Calculated properties

Q: What does DFT (LDA) give for Al2SeTe2 quintuple layer of α-In2Se3 type (Te-Al-Te-Al-Se from the top) (energy zero: polar form, fourfold metal down, structure: AbCaB, sixfold metals, middle anion centred, lattice of the polar form) (remark: not checked against measurements; rough, as the gap is nearly or fully closed; the gap closes away from the polar form, so it's sensitive to the k-mesh)?
A: The relative energy (polar phase set to zero) is 49.50 meV per 5-atom cell.

Q: What does r²SCAN+rVV10 give for a one-layer AlInSSe2 sheet isostructural with α-In2Se3, atomic layers Se-Al-S-In-Se counted from the bottom (AbBaC stacking (polar) at the polar form's lattice, energy zero at the polar form with the 4-fold metal below) (remark: not checked against measurements)?
A: The relative energy (polar phase set to zero) is 2.15 meV per 5-atom cell.

Q: What does DFT-r2SCAN give for single-layer α-In2Se3-structured In2Se2Te with atomic planes Se/In/Te/In/Se from the bottom up (in a form that is polar, but stacked as AbBaC, on its own relaxed lattice) (remark: not checked against measurements)?
A: The relative energy (polar phase set to zero) is 1.35 meV per 5-atom cell.

Task: estimate the r²SCAN+rVV10 result for single-layer α-In2Se3-structured Ga2SSe2 with atomic planes Se/Ga/S/Ga/Se from the bottom up (in a form that is polar, but stacked as AbBaC, on the polar form's lattice) (remark: not checked against measurements).
Answer: relative energy (polar phase set to zero) 12.23 meV per 5-atom cell

Task: estimate the DFT-r2SCAN result for the Al2O3 analogue of monolayer α-In2Se3 (in a form that is polar, but stacked as AbBaC, on its own relaxed lattice) (remark: not checked against measurements).
Answer: relative energy (polar phase set to zero) 6.64 meV per 5-atom cell

Q: What does r²SCAN+rVV10 give for the In2O3 analogue of monolayer α-In2Se3 (in a form that is polar, but stacked as AbBaC, on its own relaxed lattice) (remark: not checked against measurements; the polar form has no barrier to reversal)?
A: The relative energy (polar phase set to zero) is -3.32 meV per 5-atom cell.

Task: estimate the DFT (LDA) result for single-layer α-In2Se3-structured Ga2S2Se with atomic planes S/Ga/Se/Ga/S from the bottom up (in a form that is polar, but stacked as AbBaC, on its own relaxed lattice) (remark: not checked against measurements; the gap closes away from the polar form, so it's sensitive to the k-mesh).
Answer: relative energy (polar phase set to zero) 3.90 meV per 5-atom cell

Task: estimate the DFT-PBEsol result for single-layer α-In2Se3-structured In2S2Se with atomic planes S/In/Se/In/S from the bottom up (octahedrally coordinated cations with a centred middle anion (AbCaB), lattice of the polar phase) (remark: not checked against measurements).
Answer: relative energy (polar phase set to zero) -57.86 meV per 5-atom cell